Simulation summary

- CaCuW2O8 (P-1): r²SCAN shifted to the HSE06 gap direct optical absorption onset E_onset at 1 μm⁻¹ 3.74 eV, calculated absorption edge offset above Eg 0.13 eV, direct optical absorption onset E_onset at 10 μm⁻¹ 3.75 eV, 589 nm absorption coefficient due to k-conserving transitions 0.00 per μm, ideal PCE at 0.5 μm absorber thickness (direct transitions only) 0.4 %
- In1 N1 Sr2 (No. 63): r²SCAN+rVV10 elastic modulus c11 82.5 GPa, elastic modulus c12 17.7 GPa, elastic modulus c13 20.3 GPa, elastic modulus c22 62.8 GPa, elastic modulus c23 28.9 GPa, elastic modulus c33 95.2 GPa
- NaMoCl6 (P42/m): r²SCAN+U+rVV10 shifted to the HSE06 gap n⊥c (λ = 589 nm) 3.20, c-axis refractive index at 589 nm 2.90
- Ca2 Mn1 Pd3 Sb4 (No. 115): r²SCAN formation energy per atom -0.71 eV per atom
- Cl2 Cs1 In1 (No. 12): r²SCAN+rVV10 average Bader volume of Cs 38.7 Å³, average Bader volume of In 34.7 Å³, average Bader volume of Cl 34.0 Å³
- Ba6Bi2SbAs (P21/c): r²SCAN+rVV10 hole effective mass along b 2.8 mₑ, m* of holes at 7° from the c-axis 3.2 mₑ, effective hole mass along a direction tilted 7° from the normal to the b–c plane 4.1 mₑ
- Ir1 Mo4 Ta5 (No. 123): r²SCAN ρλ along the worst axis 18.3 ×10⁻¹⁶ Ω m²
- CaCoPt2Si2 (Cmmm): r²SCAN number of electrons in occupied 3d states per Co atom 8.1, Co 3d-band center vs. EF (occupied states) -1.95 eV, number of electrons in occupied 5d states per Pt atom 9.0, Pt 5d-band center vs. EF (occupied states) -4.39 eV, number of electrons in occupied 3p states per Si atom 3.0, Si 3p-band center vs. EF (occupied states) -4.73 eV
- Sc4Ni3C5 (C2/m): r²SCAN average Bader volume of Sc 10.7 Å³, average Bader volume of Ni 15.6 Å³, average Bader volume of C 12.2 Å³
- Cr2 Mn1 Se6 Tl2 (No. 12): HSE06 calculated bandgap energy 0.00 eV
- Al3 Ga1 Sc4 (No. 166): r²SCAN unscreened plasma frequency 3.52 eV, rms electron group velocity at EF 4.96 ×10⁵ m/s, interconnect figure of merit ρλ 21.5 ×10⁻¹⁶ Ω m², min. plasma freq. 3.49 eV, highest plasma frequency ωp in any direction 3.53 eV, resistivity–mean free path product along the best axis 21.4 ×10⁻¹⁶ Ω m²
- Al2 Sn2 Sr1 (No. 139): r²SCAN ρλ along the worst axis 75.0 ×10⁻¹⁶ Ω m²
- In1 S4 Si1 Tl1 (No. 62): r²SCAN+rVV10 electron effective mass for density of states calculations 1.2 mₑ, Nc at room temperature 3.3e+19 per cm³, spacing of the two lowest CBs 0.00 eV, effective hole mass 2.9 mₑ, hole DOS effective mass 5.6 mₑ, effective density of states in the valence band at room temperature 3.3e+20 per cm³
- tetragonal Heusler Rh2FeSb: r²SCAN average volume per atom 14.9 Å³ per atom
- Al1 Ba1 La1 S4 (No. 11): r²SCAN+rVV10 ∂Eg/∂p -74.2 meV/GPa, calculated band-gap deformation potential dE_g/d ln V 3.23 eV, calculated direct-gap volume deformation potential aV 3.80 eV, bulk modulus B 43.6 GPa
- C2H3AgN4 (No. 15): r²SCAN+rVV10 elastic modulus c44 9.6 GPa, elastic modulus c55 29.1 GPa, elastic modulus c66 11.8 GPa, elastic modulus c15 16.1 GPa, elastic modulus c25 26.4 GPa, elastic modulus c35 13.5 GPa
- Au7 Ga4 La3 (No. 12): r²SCAN average Bader volume of La 21.4 Å³, average Bader volume of Au 23.7 Å³, average Bader volume of Ga 15.9 Å³
- BiIn2Se4 (I4/m): HSE06 max abs(m) in Bi atomic spheres 0.38 Bohr magnetons
- Al2 Ge4 Sr3 (No. 12): r²SCAN rigidity modulus 37.1 GPa, E 89.7 GPa, lateral contraction ratio ν 0.21, density 4.56 g/cc, bulk modulus B 50.8 GPa, universal anisotropy factor AU 0.55
- Mg5 Pt1 Rh4 (No. 123): r²SCAN dNN(Mg–Rh) 2.67 angstrom, dNN(Mg–Pt) 2.72 angstrom
- I4 Rb2 Te1 (No. 139): r²SCAN+rVV10 Vzz at the Rb nucleus 0.131 ×10²¹ V/m², Rb quadrupolar asymmetry parameter ηQ 0.00, Rb quadrupolar coupling constant CQ (absolute value) 0.422 MHz, highest pure quadrupole resonance frequency of rubidium 0.211 MHz, Vzz at the Te nucleus -137 ×10²¹ V/m², Te quadrupolar asymmetry parameter ηQ 0.00
- Mg2Pt5Ga (Pbam): r²SCAN Vzz at the Mg nucleus 0.41 ×10²¹ V/m², Mg quadrupolar asymmetry parameter ηQ 0.97, Mg quadrupolar coupling constant CQ (absolute value) 1.97 MHz, highest pure quadrupole resonance frequency of magnesium 0.522 MHz, Vzz at the Ga nucleus 4.92 ×10²¹ V/m², Ga quadrupolar asymmetry parameter ηQ 0.00
- Na3 O6 Pu1 (No. 14): HSE06 calculated minimum direct band gap 2.55 eV
- Cl1 O3 Sm1 Ti1 (No. 12): r²SCAN elastic modulus c44 32.6 GPa, elastic modulus c55 47.9 GPa, elastic modulus c66 35.5 GPa, elastic modulus c15 -20.7 GPa, elastic modulus c25 -0.5 GPa, elastic modulus c35 -4.3 GPa